Compound  Space group  Case  Functional  Remark  Result
gas-phase reaction Al(iPr-amd)Cl2 → Al(iPr-amd)Cl + Cl  -  iPr-amd: N,N'-diisopropylacetamidinate  rev-vdW-DF2//PBE0-D3(BJ)  not checked against measurements  ΔHr(T = 298 K) 500.5 kJ/mol
bare RuAl(110)  -  surface Ru atom (bonded to 6 Al and 4 Ru, and to 2 O and Ru of the adsorbate; 0.1 Å above the adsorbate-free surface's top heavy atom; one of 2 alike) beside intact adsorbed RuO4, coverage 1.00 per nm²  PBEsol ΔSCF on r2SCAN+rVV10 geometries  its lab check passed, but had no case like this; partly dissociated, with a bond stretched by over 18%; its calibration, in a metal, may not carry over; at best metastable, as a reacted form is lower  EB(Ru 3d5/2) (EF = 0, calibrated to one experimental line) 279.43 eV
reaction C2H5* + O* → C2H4* + OH* on the Co(0001) surface  -  -  rev-vdW-DF2  this method missed its lab check  ETS − EIS, with the reactants adsorbed separately as the initial state 0.93 eV
α-cristobalite SiO2(101) with 4.9 single silanols per nm²  -  reaction O-Hf(NEtMe)3* + MeOH → O-Hf(NEtMe)2(OMe)* + HNEtMe (co-reactant's ligand exchange; following O-H* + Hf(NEtMe)4 → O-Hf(NEtMe)3* + HNEtMe; the grafted Hf is bonded to one O and one OH of the surface), 1.63 nm² cell  ωB97M-V//r2SCAN+rVV10  not checked against measurements  adsorption energy of the reactant before it reacts (negative values mean binding) -0.85 eV; overall reaction energy, from separated reactants to separated products -0.28 eV; reaction energy from separated reactants to separated products, best site found -0.73 eV; E_rxn with the gaseous product still adsorbed, relative to the separated reactants -1.01 eV; energy of desorption of the gaseous product 0.74 eV
PSG with a cation fraction P/(P + Si) of 1/9 (model Si32P4O74)  -  one NH3 molecule, energetically preferred site in one glass model, centered 2.05 Å from the nearest atom of the unperturbed network, closest approach N–Si at 1.99 Å  rev-vdW-DF2 on r2SCAN+rVV10 geometries  not checked against measurements; the glass is a bond-switching model  gas insertion energy E_ins (w.r.t. the free gas, negative for binding) -0.64 eV
(Lu, Nb):Hf0.5Zr0.5O2, antipolar orthorhombic Pbca, Lu/(all cations) = 12.5%, Nb/(all cations) = 12.5%  -  zero external stress, random alloy modelled by one Hf12Zr12Lu4Nb4O64 SQS  HSE06 on r2SCAN+rVV10 geometries  not checked against measurements  energy of the highest filled state with respect to the polar Pca2_1 phase's, with the anions as the alignment reference -0.07 eV; conduction band edge relative to that of the polar Pca21 phase, with levels aligned at the anions -0.12 eV
amorphous InGaZnO4 (cooled at 270 K/ps)  -  O atom (bonded to 1 In and 2 Ga; 3.02 Å from the defect) at interstitial H (charge +1; as a hydroxyl; nearest metals Zn at 2.6 Å, Ga at 2.7 Å, In at 2.7 Å, Zn at 2.7 Å and Zn at 2.8 Å)  r2SCAN  not checked against measurements; a learned potential made the glass; without the cell's charged background, about 0.2 eV higher per unit of positive charge; with the core hole its sign may differ  initial-state O 1s binding energy relative to the average for oxygen in the defect-free film 0.56 eV; change in the atom's initial-state O 1s binding energy on introducing the defect 0.15 eV
free-standing (101) slab of polar orthorhombic (Pca21) HfO2 with 6 cation layers  -  polar axis: c, supercell: 1×2, negative-to-positive face transfer: 1 O²⁻ per 73 Å²  r2SCAN+rVV10  not checked against measurements  mean metal–ligand bond distance ⟨d⟩ in metal layer 1 numbered from the positive polar face 2.042 Å; mean metal–ligand bond distance ⟨d⟩ in metal layer 2 numbered from the positive polar face 2.121 Å; mean metal–ligand bond distance ⟨d⟩ in metal layer 3 numbered from the positive polar face 2.142 Å; mean metal–ligand bond distance ⟨d⟩ in metal layer 4 numbered from the positive polar face 2.132 Å; mean metal–ligand bond distance ⟨d⟩ in metal layer 5 numbered from the positive polar face 2.118 Å; mean metal–ligand bond distance ⟨d⟩ in metal layer 6 numbered from the positive polar face 2.060 Å
nickel monoaluminide  Pm-3m  suspended (100)-oriented film, 1.29 nm in thickness,, 9 atomic layers, Al-terminated on both sides, ordered H adlayer of 6.1 atoms/nm² on the top surface, T = 300 K, transport along [011]  RPBE on rescaled r2SCAN geometries  not checked against measurements  ballistic-limit G/W 15.0 G₀/nm; ballistic conductance per unit area 0.884 ×10¹⁵ S/m²; ballistic conductance per unit area relative to bulk 0.886; conductivity normalised by its bulk value at the same constant τ 0.776; ballistic conductance ratio G/G_clean (same crystallographic direction) 0.917
gaseous Ir(NH2)⁺  -  cation of: amidoiridium  ωB97M-V//ωB97X-D3(BJ)  -  ground-state 2S + 1 value 4
loss of one H atom from adsorbed CH3CHCHC to the Al/Sc-terminated Al3Sc(111) surface, leaving CH2CHCHC* and H*  -  -  harmonic transition-state theory on optB88-vdW//rev-vdW-DF2  the same calculation in rev-vdW-DF2 missed its lab check on barriers  log10 kf(200 °C) in s⁻¹ 4.7; log10 kf(300 °C) in s⁻¹ 6.0; log10 kf(400 °C) in s⁻¹ 6.9; log10 of the reverse rate coefficient in s⁻¹ per surface site at 300 °C, for unit coverages of the reacting species 5.0
gaseous Mo(PMe3)  -  name: (trimethylphosphine)molybdenum  r2SCAN-D4//ωB97X-D3(BJ)  a ground state's spin is unsure  electronic energy of the quintet state with respect to the septet state 0.56 eV